At the r2SCAN+rVV10 level, a wurtzite ZnO (0001) slab model (space group P63mc, 6 cation layers, no substrate) (2×2 in-plane cell, positive termination decorated with F⁻ and negative termination with H⁺, 1 of each per 36 Å²) (remark: not checked against measurements) shows an average bond length in cation layer 1 from the positive polar surface of 1.949 angstrom, an average bond length in cation layer 2 from the positive polar surface of 1.951 angstrom, an average bond length in cation layer 3 from the positive polar surface of 1.948 angstrom, an average bond length in cation layer 4 from the positive polar surface of 1.948 angstrom, an average bond length in cation layer 5 from the positive polar surface of 1.948 angstrom and an average bond length in cation layer 6 from the positive polar surface of 1.928 angstrom.